Computed values

According to HSE06 ΔSCF on r2SCAN+rVV10 geometries, a surface O atom (bonded to 2 H and Zn; donating an H bond to I, donating an H bond to O; 0.6 Å above the adsorbate-free surface's top heavy atom) beside reacted SiH2I2 (split into SiH2 (on O) and 2 × I (on Zn)) on hydroxylated wurtzite ZnO(0001), with 5.6 bridging OH per nm² (coverage 0.92 per nm²) (remark: its lab check passed, but had no case like this; the slab has an unscreened polarization field; the slab's own field lowers the top's lines by roughly 0.2 eV against the substrate's; other products may be lower) has a BE(O 1s) relative to E_vac of the surface prior to adsorption (single-line experimental calibration) of 536.31 eV and a ΔBE(O 1s) vs. the substrate peak of 3.20 eV. According to r2SCAN ΔSCF on r2SCAN+rVV10 geometries, an O atom (bonded to 2 O) of intact adsorbed O3 on fluorinated (-111) surface of monoclinic HfO2 with 18.3 F atoms per nm² (adsorbed at an areal density of 0.76/nm²) (remark: its lab check passed, but had no case like this; the surface is metastable, as it has a lower form; less sure, as electrons probably drifted into a level that the hole pulls down; functionals disagree widely) has a BE(O 1s) relative to E_vac of the surface prior to adsorption (single-line experimental calibration) of 545.13 eV, a ΔBE(O 1s) vs. the substrate peak of 7.29 eV and a final-state component of the O 1s CLS (referenced to the substrate line) of -0.30 eV. At the HSE06 ΔSCF on r2SCAN+rVV10 geometries level, an O atom (in a molecule with no bond to the surface; bonded to C and Si; one of 3 alike) of intact adsorbed SiPh(OMe)3 on SiO2(101) (α-cristobalite, OSiMe3: 2.4 nm⁻², OH: 2.4 nm⁻²) (adsorbed at an areal density of 0.61/nm²) (remark: its lab check passed, but had no case like this; one of several forms of this termination) shows a BE(O 1s) relative to E_vac of the surface prior to adsorption (single-line experimental calibration) of 537.41 eV and a ΔBE(O 1s) vs. the substrate peak of 0.18 eV. At the PBEsol ΔSCF on r2SCAN+rVV10 geometries level, a surface O atom (bonded to 3 Al; 2.4 Å below the adsorbate-free surface's top heavy atom) beside reacted HNMe2 (turned into C2H8N (with H from the slab, with no bond to the surface)) on hydroxylated α-Al2O3(0001) (5.1 terminal OH/nm², 5.1 bridging OH/nm²) (adsorbed at an areal density of 0.73/nm²) (remark: other products may be lower) shows a BE(O 1s) relative to E_vac of the surface prior to adsorption (single-line experimental calibration) of 536.04 eV and a ΔBE(O 1s) vs. the substrate peak of -0.47 eV. According to PBEsol ΔSCF on r2SCAN+rVV10 geometries, a surface O atom (bonded to 4 La; 0.6 Å below the adsorbate-free surface's top heavy atom) beside intact adsorbed pyridine on clean hexagonal La2O3(0001) (adsorbed at an areal density of 0.83/nm²) (remark: its lab check passed, but had no case like this; a little less sure, as it converged slowly) has a BE(O 1s) relative to E_vac of the surface prior to adsorption (single-line experimental calibration) of 533.27 eV. According to PBEsol ΔSCF on r2SCAN+rVV10 geometries, a surface O atom (bonded to 3 Zr, and to B of the adsorbate; 0.8 Å below the adsorbate-free surface's top heavy atom) beside intact adsorbed BCl3 on OH-terminated m-ZrO2(-111) (4.5 bridging OH nm⁻²) (adsorbed at an areal density of 0.75/nm²) (remark: its lab check passed, but had no case like this; a bond of the surface opens) has a BE(O 1s) relative to E_vac of the surface prior to adsorption (single-line experimental calibration) of 536.38 eV and a ΔBE(O 1s) vs. the substrate peak of 1.55 eV.